formula, symmetry, case, experiment, theory, remark, result
Ti2SiMoC4, P3m1, "-3% biaxial strain in the (0001) plane, other dimensions held", -, r2SCAN, -, DOS within ~0.4 eV of EF 0.337 states/eV per atom; strain energy per atom 32.43 meV/atom; avg. in-plane stress (+ = tension) -14.76 GPa
4H-Ge, P6_3/mmc, +3% shear strain between [11-20] and [1-100], unstrained Ge (amorphous): refractive index 4 (long-wavelength limit), r2SCANh, -, photon energy at which the absorption coefficient reaches 10 μm⁻¹ 2.139 eV; extinction coefficient k at 589 nm 0.431; 193 nm refractive index 1.288; extinction coefficient k at 193 nm 2.962
Ru4Au5, I4/mmm, -, -, PBEsol, -, min. optical phonon freq. at Γ (imag. as negative) 76.12 cm-1
V3Al, P6_3/mmc, -, -, PBEsol+DMFT, -, largest local d moment surviving at long times in the paramagnet 0.439 μ_B; max. d-shell μ_inst 1.932 μ_B; quasi-particle mass in units of the bare band mass 1.442
ReSTe, F-43m, +1% biaxial strain in the (111) plane, -, revM06, -, theoretical energy band gap 1.7 eV
As2S2Se, R-3m, +1.5% biaxial strain in the (0001) plane, -, SOGGA, -, electron band mass 0.16 m0
Zr2OsCo, R-3m, -, -, r2SCAN, not the ground state, magnetic moment 0.0 μB per atom
V4Nb2MoWS16, Amm2, -, -, HSE06, -, maximum atom-resolved spin moment 1.172 μ_B